Within DD-r2SCAN, Sc replacing Hf neighboring Si replacing Hf in polar orthorhombic HfO₂ (space group Pca2₁) (global-minimum configuration found for each charge state) (remark: the pair may not be bound; not checked against measurements) is found to have a transition level above valence band (-2/-3) of 5.95 eV, a pressure coefficient of the transition level's height above the valence band (-2/-3) of 36 meV/GPa and a pressure coefficient of the transition level's depth below the conduction band (-2/-3) of -25 meV/GPa. Within r2SCAN ΔSCF on HSE06 geometries, a C atom (bonded to 1 H at 1.09 Å and 3 Si at 1.86 Å; bonded to the added H; 2.2 Å into the 4H-SiC from the interface) at a Si vacancy with added 2 H (charge -2; 2.2 Å into the 4H-SiC from the interface) in a stack of SiO2 on 4H-SiC(11-20) (remark: atoms' shifts narrowly missed their lab check; one small model of the interface) is found to have a core-level C 1s binding-energy shift (relative to the mean line inside the 4H-SiC without the defect) of -1.11 eV. Within r2SCAN ΔSCF on r2SCAN+rVV10 geometries, a Zr atom (bonded to 4 Cl, and to O of the surface) of intact adsorbed ZrCl4 on α-quartz SiO₂(101̄0) surface with vicinal silanols at 7.6 per square nanometre (coverage = 0.76/nm2) (remark: not checked against measurements; less sure for a transition metal in a compound) is found to have a core-level Zr 3d5/2 binding-energy shift (relative to Zr bonded to 4 Cl in gaseous ZrCl4) of -0.91 eV, an initial-state part of the Zr 3d5/2 shift (relative to Zr bonded to 4 Cl in gaseous ZrCl4) of -0.18 eV and a final-state (screening) part of the Zr 3d5/2 shift (relative to Zr bonded to 4 Cl in gaseous ZrCl4) of -0.73 eV. O diffusion along the (10-12)[1-210] symmetric tilt grain boundary in hcp Ti was studied in RPBE (remark: the same calculation in r2SCAN missed its lab check; not relaxed in its magnetic state), where its segregation energy from its most stable site in bulk Ti (negative if bound) equals -0.09 eV. Within harmonic transition-state theory on rev-vdW-DF2, the reaction Al(CH3)2Cl* → Al(CH3)Cl* + CH3* on Al-terminated Al3Ta(110) precovered with 7.2 Br per nm² (1.4 nm² cell) (remark: this method missed its lab check on clean surfaces' barriers; the barrier may be far too high, as the path may not begin at the reactant's lowest pose; the surface itself rearranges; counts from the reactant's rearranged layer; the top may be too high, as its layer is in a higher form than the reactant's; may include a further rebuilding of the surface; may be too fast, as any rise to the separated fragments isn't counted) is found to have a log10 of the reaction probability per collision from the gas (300 °C, if the layer doesn't block it) of -12.7. The band of the skeletal bend at N bonded to two C and Hf (mixed with the symmetric N-C stretch of CH2 bonded to C and N; rock of CH3 bonded to C; the highest in wavenumber of 3 such; one mode per cell) at the reacting site after the step Si-H* + Hf(NEt2)4 → Si-Hf(NEt2)3* + HNEt2 on H/Si(100)-(2×1) at 1 ML coverage (one H on each dimerized Si) (1.2 nm² supercell) was studied in DFT-PBEsol (remark: not checked against measurements; the product may have lower forms; rough, from few k-points), where its infrared intensity (per cell, summed over both in-plane directions) equals 21 km/mol. a shorted thin-film capacitor of wurtzite-structured Al₀.₆₇Sc₀.₃₃N(0001) with Ti-terminated TiN(111) as top and bottom electrodes (8 cation planes thick, ordered alloy with zigzag chains of the rarer cation, rock-salt TiN strained to fit the film, abrupt single-domain model, with Mo in place of the metal of the electrode's first plane at its top interface, polarized toward the top interface, at the interface that the polarization points away from) was studied in r2SCAN+rVV10 (remark: not checked against measurements; the electrode is strained by up to 5.6%), where its areal density of contacts from the film's N to the electrode's Ti equals 25.3 per nm², its shortest length of contacts from the film's N to the electrode's Ti equals 2.22 Å, its mean length of contacts from the film's N to the electrode's Ti equals 2.29 Å, its areal density of contacts from the film's Al to the electrode's Ti equals 14.5 per nm², its shortest length of contacts from the film's Al to the electrode's Ti equals 2.62 Å and its mean length of contacts from the film's Al to the electrode's Ti equals 2.86 Å. An O atom (bonded to 4 In; 3.43 Å from the defect) at interstitial H (charge -1; as H on metal; nearest metals In at 1.8 Å, In at 2.3 Å, In at 2.5 Å, In at 3.1 Å and In at 3.1 Å) in amorphous InZnO_x (In/Zn = 5/1) was studied in DFT-r2SCAN (remark: not checked against measurements; a learned potential made the glass; usually not the lowest form at this charge; includes a lasting rearrangement of the glass; without the cell's charged background, about 0.2 eV higher per unit of positive charge; with the core hole its sign may differ), where its initial-state O 1s binding-energy shift (relative to its element's mean in the defect-free film) equals 0.58 eV and its initial-state O 1s binding-energy shift (relative to the same atom without the defect) equals 0.22 eV. Within ωB97M-V//ωB97X-D3(BJ), the gas-phase oxygen transfer Ru(CO)3 + N2O → RuO(CO)3 + N2 (remark: this method missed its lab check on transition metals' reaction enthalpies) is found to have a reaction enthalpy at 298 K of -256.4 kJ/mol, a Gibbs energy of reaction at 100 °C and 1 bar of -253.8 kJ/mol, a Gibbs energy of reaction at 200 °C and 1 bar of -252.7 kJ/mol, a Gibbs energy of reaction at 300 °C and 1 bar of -251.6 kJ/mol and a Gibbs energy of reaction at 400 °C and 1 bar of -250.4 kJ/mol. Within r2SCAN+rVV10, a free-standing (101) film of 6 cation layers cut from tetragonal (P42/nmc) ZrO2 (indexed on a 3.6 × 3.6 × 5.2 Å cell, with 2 H2O taken up on each face, doped with 1 La for Zr and 1 interstitial H per 45 Å² cell, dopants in the outermost cation layer) (remark: this method missed its lab check; includes a lasting rearrangement of the host) is found to have a segregation energy from the film's middle (negative if favorable) of -1.773 eV per La. Within HSE06 on r2SCAN geometries, R3m InGaZnO₄ with 11.1% of the In atoms replaced by Y (1.4×10²¹ cm⁻³) (host crystal with unmixed Ga and Zn layers at its undoped r2SCAN lattice constants, regularly spaced neutral dopants, without spin-orbit effects) (remark: not checked against measurements) is found to have a band velocity relative to the undoped band's (corrected for the array's band folding, conduction band, at the level that one electron per dopant would reach) of 1, a spectral weight kept by the unfolded band (conduction band, at the level that one electron per dopant would reach) of 96 %, a share of the band on Y (conduction band, at the level that one electron per dopant would reach) of 0.7 % and a share of the band on the replaced atom before doping (conduction band, at the level that one electron per dopant would reach) of 2.9 %. Within r2SCAN+rVV10, the etch step *OH + *OH → *O + H2O(g) (H2O forming from OH and a neighbouring OH; once the site has reacted with 2 HBr) on pristine (111) facet of bixbyite-phase Y₂O₃ (1.94 nm² supercell) (remark: not checked against measurements; the initial surface may have a lower form) is found to have a reaction energy (to the separated products) of 3.55 eV and a reaction energy (to the adsorbed products, before desorption) of 2.13 eV.